{"compound": "Cl(ads) on Mo3Si(110) (Si termination, O precoverage 11.8 nm⁻²)", "system": "in-plane cell area 1.35 nm²", "method": "RPBE//rev-vdW-DF2", "remark": "the same calculation in rev-vdW-DF2 missed its lab check on clean surfaces; the surface itself rearranges; the layer has a lower arrangement that the search missed", "adsorption energy E_ads (negative = bound) [eV]": -3.04}
{"compound": "Al(C2H5)3 on Al3Ti(110) with Al termination and an Ti precoverage of 17.9 per nm²", "system": "in-plane cell area 1.4 nm²", "method": "optB88-vdW//rev-vdW-DF2", "remark": "the same calculation in rev-vdW-DF2 missed its lab check on clean surfaces; the program warned about an electronic state; an adsorbed state may be short-lived; it may split as it lands", "adsorption energy E_ads (negative = bound) [eV]": -3.57}
{"compound": "hexafluorobutadiene adsorbed on Si(111), with one Cl on each top Si atom", "system": "adsorbed as the whole molecule, 0.87 per square nanometre", "method": "r2SCAN+rVV10", "remark": "not checked against measurements", "adsorption energy (negative if bound) [eV]": -0.34}
{"compound": "HI adsorbed on CH2CHCHCH2-precovered Ru(0001) with 2.0 CH2CHCHCH2 per nm²", "system": "in-plane cell area 1.02 nm²", "method": "RPBE//rev-vdW-DF2", "remark": "the same calculation in rev-vdW-DF2 missed its lab check on clean surfaces", "adsorption energy E_ads (negative = bound) [eV]": 0.05}
{"compound": "ZrCp(NMe2)3 adsorbed on hydroxylated β-Ga2O3(010), with 5.8 terminal OH and 5.8 bridging OH per nm²", "system": "adsorbed as the whole molecule, 0.73 per square nanometre", "method": "RPBE-D3//r2SCAN+rVV10", "remark": "not checked against measurements", "adsorption energy (negative if bound) [eV]": -1.14}
{"compound": "Co(acac)3 adsorbed on Co/Si-terminated CoSi(100) precovered with 20.5 Co per nm²", "system": "1.56 nm² cell, acac: acetylacetonate", "method": "RPBE//rev-vdW-DF2", "remark": "the same calculation in rev-vdW-DF2 missed its lab check on clean surfaces; may include the slab's own magnetism", "adsorption energy E_ads (negative = bound) [eV]": 1.33, "change in adsorption energy relative to the clean surface (positive = weaker binding) [eV]": 0.54}
{"compound": "SiH3N(CH3)2 adsorbed on silicon-terminated PtSi(011) (lattice axes b < a < c) with a precoverage of 17.7 Pt per nm²", "system": "in-plane cell area 1.58 nm²", "method": "r2SCAN+rVV10//rev-vdW-DF2", "remark": "the same calculation in rev-vdW-DF2 missed its lab check on clean surfaces; an adsorbed state may be short-lived; it may split as it lands", "adsorption energy E_ads (negative = bound) [eV]": -1.48, "change in adsorption energy relative to the clean surface (positive = weaker binding) [eV]": 0.15}
{"compound": "SiH3Cl adsorbed at 13.4 Si nm⁻² precoverage on the Ni-terminated δ-Ni2Si(100) surface (axes b<a<c)", "system": "in-plane cell area 1.05 nm²", "method": "r2SCAN+rVV10//rev-vdW-DF2", "remark": "the same calculation in rev-vdW-DF2 missed its lab check on clean surfaces", "adsorption energy E_ads (negative = bound) [eV]": -0.39}
{"compound": "SiH2I2 adsorbed on GaN(0001), with NH2 on three in four of the top Ga atoms and NH3 on the rest", "system": "coverage 0.95 per nm², intact", "method": "HSE06-D3//r2SCAN+rVV10", "remark": "not checked against measurements; the slab has an unscreened polarization field", "adsorption energy (negative if bound) [eV]": -0.60}
{"compound": "PH3 on an initially clean (100) surface of ZrN", "system": "adsorbed as the whole molecule, 0.73 per square nanometre", "method": "rev-vdW-DF2", "remark": "the same calculation in r2SCAN+rVV10 missed its lab check; the program warned about an electronic state", "adsorption energy (negative if bound) [eV]": -0.70}
{"compound": "O2 adsorbed on GaAs(100)-(2×2), ending in As-S pairs", "system": "coverage 0.78 per nm², intact", "method": "ωB97M-V//r2SCAN+rVV10", "remark": "not checked against measurements; at best metastable, as a reacted form is lower in r2SCAN+rVV10; a bond of the surface opens", "adsorption energy (negative if bound) [eV]": -1.24}
{"compound": "clean monoclinic HfO2(001) substrate after MoF6 adsorption", "system": "adsorbed as the whole molecule, 0.95 per square nanometre", "method": "r2SCAN+rVV10", "remark": "not checked against measurements; partly dissociated, with a bond stretched by over 18%; the surface is metastable, as it has a lower form; at best metastable, as a reacted form is lower in r2SCAN+rVV10; a bond of the surface opens", "adsorption energy (negative if bound) [eV]": -3.10}
{"compound": "CH3 adsorbed on (111)-oriented iridium after prior adsorption of 1.9 C₅H₅ groups per nm²", "system": "in-plane cell area 1.61 nm²", "method": "rev-vdW-DF2", "remark": "this method missed its lab check on clean surfaces; the layer has a lower arrangement that the search missed", "adsorption energy E_ads (negative = bound) [eV]": -2.15}
{"compound": "atomic chlorine on the aluminum/cobalt-terminated CoAl(110) surface precovered with phosphorus at 5.5 atoms/nm²", "system": "in-plane cell area 0.91 nm²", "method": "RPBE//rev-vdW-DF2", "remark": "the same calculation in rev-vdW-DF2 missed its lab check on clean surfaces; may include the slab's own magnetism", "adsorption energy E_ads (negative = bound) [eV]": -2.19, "change in adsorption energy relative to the clean surface (positive = weaker binding) [eV]": 1.04}
{"compound": "InMe3 adsorbed on chlorinated α-Al2O3(0001), with 5.1 terminal Cl and 5.1 bridging OH per nm²", "system": "adsorbed as the whole molecule, 0.73 per square nanometre", "method": "HSE06-D3//r2SCAN+rVV10", "remark": "not checked against measurements; at best metastable, as a reacted form is lower in r2SCAN+rVV10", "adsorption energy (negative if bound) [eV]": -0.58}
{"compound": "SiHMe3 adsorbed on fluorinated wurtzite ZnO(10-10), with 11.9 F per nm²", "system": "adsorbed as the whole molecule, 0.75 per square nanometre", "method": "RPBE-D3//r2SCAN+rVV10", "remark": "not checked against measurements; the surface is metastable, as it has a lower form", "adsorption energy (negative if bound) [eV]": -0.56}
{"compound": "NH2 on the (0001) surface of low quartz, α-SiO2, with 9.7 F per nm²", "system": "adsorbed as the whole molecule, 0.70 per square nanometre", "method": "ωB97M-V//r2SCAN+rVV10", "remark": "not checked against measurements", "adsorption energy (negative if bound) [eV]": -0.37}
{"compound": "WOF4 adsorbed at 4.8 CH3 nm⁻² precoverage on the Si-terminated tetragonal WSi2(112) surface", "system": "in-plane cell area 1.24 nm²", "method": "optB88-vdW//rev-vdW-DF2", "remark": "the same calculation in rev-vdW-DF2 missed its lab check on clean surfaces", "adsorption energy E_ads (negative = bound) [eV]": -0.50}
{"compound": "Hacac adsorbed on Co/Si-terminated CoSi2(110)", "system": "Hacac: acetylacetone (enol)", "method": "r2SCAN+rVV10//rev-vdW-DF2", "remark": "the same calculation in rev-vdW-DF2 missed its lab check", "adsorption energy E_ads (negative = bound) [eV]": -1.91, "E_f [CH4(g)/H2O(g)/H2(g) reference] [eV]": 4.12}
{"compound": "SiMe3Cl adsorbed on bare rutile GeO2(110)", "system": "adsorbed as the whole molecule, 0.93 per square nanometre", "method": "rev-vdW-DF2//r2SCAN+rVV10", "remark": "not checked against measurements; depends on the slab's thickness; at best metastable, as a reacted form is lower in r2SCAN+rVV10", "adsorption energy (negative if bound) [eV]": -0.83}
{"compound": "SiHCl3 adsorbed at 1.8 C6H6 nm⁻² precoverage on the Si-terminated tetragonal MoSi2(112) surface", "system": "in-plane cell area 1.65 nm²", "method": "RPBE//rev-vdW-DF2", "remark": "the same calculation in rev-vdW-DF2 missed its lab check on clean surfaces", "adsorption energy E_ads (negative = bound) [eV]": 0.24}
{"compound": "RhH(PF3)4 adsorbed on O-precovered Rh(111) with 7.6 O atoms per nm²", "system": "in-plane cell area 1.57 nm²", "method": "r2SCAN+rVV10//rev-vdW-DF2", "remark": "the same calculation in rev-vdW-DF2 missed its lab check on clean surfaces; an adsorbed state may be short-lived; it may split as it lands; the layer has a lower arrangement that the search missed; the search may have missed a lower arrangement of the layer; the slab's lower magnetic state isn't used", "adsorption energy E_ads (negative = bound) [eV]": -0.87}
{"compound": "SiH2I2 on NiSi2(111) with Si termination and an I precoverage of 6.1 per nm²", "system": "in-plane cell area 1.15 nm²", "method": "optB88-vdW//rev-vdW-DF2", "remark": "the same calculation in rev-vdW-DF2 missed its lab check on clean surfaces", "adsorption energy E_ads (negative = bound) [eV]": -0.67, "change in adsorption energy relative to the clean surface (positive = weaker binding) [eV]": -0.02}
{"compound": "CH3 adsorbed on Ru/Si-terminated CsCl-type RuSi(110) precovered with 3.1 PF3 per nm²", "system": "in-plane cell area 0.97 nm²", "method": "r2SCAN+rVV10//rev-vdW-DF2", "remark": "the same calculation in rev-vdW-DF2 missed its lab check on clean surfaces", "adsorption energy E_ads (negative = bound) [eV]": -1.68, "change in adsorption energy relative to the clean surface (positive = weaker binding) [eV]": 0.00}